DFT results

MS-PBEl run on triclinic AlGa3In3Sb7 (space group P1), neutral Al self-interstitial (Al_{i}), pure-element reservoirs, 28-atom supercell (remark: doubtful: it includes the strain energy of another functional's geometry) finished: formation energy = 1.87 eV
SevenNet-0 (machine-learned potential) run on BaAgSi (space group Immm), neutral Si-on-Ag antisite, 24-atom cell, from the pure elements finished: formation energy = 0.02 eV
HSE06 run on trigonal scandium sesquiselenide (space group P-31c), neutral Se self-interstitial (Se_{i}), supercell of 40 atoms, under selenium-rich conditions (remark: doubtful: it includes the strain energy of another functional's geometry) finished: formation energy = 1.58 eV
PET-OMat-S (machine-learned potential) run on orthorhombic CoCuNi14 (space group Amm2), neutral Ni vacancy (V_{Ni}) (site 2 of 7), pure-element reservoirs, 48-atom supercell finished: formation energy = 1.41 eV
r²SCAN run on Co5NiAgCu (space group P2), neutral Ni vacancy, 32-atom cell, from the pure elements finished: formation energy = 1.12 eV
r²SCAN run on monoclinic Cl2H4MnO2 (space group C2/m), neutral H vacancy (V_{H}), pure-element reservoirs, 36-atom supercell (remark: not the ground state) finished: formation energy = 1.65 eV
rVV10 run on monoclinic Mo3S4TaTe4 (space group Pm), neutral Te vacancy (V_{Te}) (site 2 of 4), pure-element reservoirs, 24-atom supercell finished: formation energy = 1.90 eV
BEEF-vdW run on LaNb2Ni9 (space group C2/m), neutral Ni vacancy (10-fold site), 36-atom cell, from the pure elements (remark: doubtful: it includes the strain energy of another functional's geometry) finished: formation energy = 1.55 eV